[DFT-r2SCAN] HfO8Ru2Ti (P2/m), +2.4% [100] uniaxial strain, lateral dimensions fixed (remark: doubtful: the average over energy may be far from the value at the Fermi level itself, and can even change the other way): density of states within about 0.4 eV of the Fermi level = 0.636 states/eV per atom
[DFT (LDA)] Ag6Cu6Sn3Sb (Pmm2), -4.5% biaxial strain in the (001) plane (remark: doubtful): density of states within about 0.4 eV of the Fermi level = 0.248 states/eV per atom
[PBE+D3(BJ)] Nb3Se7TeW (P3m1), -1.5% (0001) biaxial strain (remark: doubtful): density of states within about 0.4 eV of the Fermi level = 0.603 states/eV per atom
[optB88-vdW] ordered TiS1.25Se0.75 (P3m1): density of states within about 0.4 eV of the Fermi level = 0.367 states/eV per atom
[DFT-PBEsol] O4PbRu (Cmmm): density of states within about 0.4 eV of the Fermi level = 0.447 states/eV per atom, largest spin moment on one atom = 0.967 μB
[DFT-r2SCAN] Hf6O (P-31c), +1% (0001) biaxial strain: density of states within about 0.4 eV of the Fermi level = 0.513 states/eV per atom, energy relative to the unstrained cell = 3.348 meV/atom, mean in-plane stress, positive in tension = 2.723 GPa
[DFT-PBE] W3AlC2 (P63/mmc), +0.75% biaxial strain in the (0001) plane: density of states within about 0.4 eV of the Fermi level = 0.605 states/eV per atom
[DFT-PBEsol] Ga6HfMn6 (P6/mmm), in the unit cell of HfMn6Sn6: density of states within about 0.4 eV of the Fermi level = 0.913 states/eV per atom, spin polarisation near the Fermi level = -30.05 %, largest spin moment on one atom = 2.656 μB